Simulation summary

With DFT-r2SCAN, we obtain for orthorhombic CaO3 (space group No. 41) an effective e33 along the optimum direction of 0.71 C/m², a maximum longitudinal piezoelectric coefficient d33* of 13.0 pC/N, a largest piezoelectric shear constant d of 19.1 pC/N, an absolute hydrostatic piezoelectric constant dh of 0.6 pC/N, a maximum longitudinal piezoelectric voltage coefficient of 176 mV m/N and a max. thickness-mode k² of 6.9 %.

Calculations on cubic Y2(CO3)3 (space group No. 199) with DFT-r2SCAN yield an effective e33 along the optimum direction of 0.12 C/m², a maximum longitudinal piezoelectric coefficient d33* of 3.1 pC/N, a largest piezoelectric shear constant d of 5.4 pC/N, an absolute hydrostatic piezoelectric constant dh of 0.0 pC/N, a maximum longitudinal piezoelectric voltage coefficient of 47.7 mV m/N and a max. thickness-mode k² of 0.2 %.